Simulation summary

Task: estimate the HSE06 result for an As dangling bond (backed by one Al, one Ga and one In) with added O near the interface of Al₂O₃ on As-terminated In₀.₅Ga₀.₅As(001) (within In₀.₅Ga₀.₅As at 0.8 Å from interface 2, formed by Al₂O₃ and the lower In₀.₅Ga₀.₅As(001) surface terminated by arsenic) (remark: one site in one model; the defect moves or rebonds away from this site; the site was built around H, so may be tight; a lower structure may be missing; the passivant also bonds to other atoms; not checked against measurements).
Answer: binding energy with respect to atomic O (positive = exothermic binding), q = +1 → +1 5.85 eV, E_bind(O) (relative to the isolated atom, εF at the VBM of In₀.₅Ga₀.₅As, positive if exothermic) 5.85 eV and binding energy relative to an isolated O atom with the Fermi level at midgap of In₀.₅Ga₀.₅As (positive = bound) 5.85 eV

Q: What does HSE06 give for a C dangling bond (backed by three C, a C on a Si site of the top layer) with added O near the interface of SiO2 on the polar faces of 4H-SiC (model 4) (1.1 Å into the 4H-SiC from interface 1, the Si face, (0001), of 4H-SiC against SiO2) (remark: one site in one model; the site was built around H, so may be tight; a lower structure may be missing; the passivant also bonds to other atoms; the defect moves or rebonds away from this site; not checked against measurements)?
A: The binding energy with respect to atomic O (positive = exothermic binding), q = +1 → +1 is 3.99 eV and the O binding energy EB w.r.t. the free atom in the p-type limit (EF at the VBM of 4H-SiC, positive means bound) is 3.99 eV.